TASK gives interstitial H near the interface of amorphous Al2O3 on ZnO(11-20) (4.2 Å inside a-Al2O3 from interface 2, coordinated by 1 O (q = +1) or 1 Al (q = -1)) (remark: one site in one model; one charge is only metastable; includes a wider rearrangement of the stack; not converged with the cell's size; the same calculation in HSE06 missed its lab check) an E_t − E_v (+1/-1), ZnO of 3.13 eV.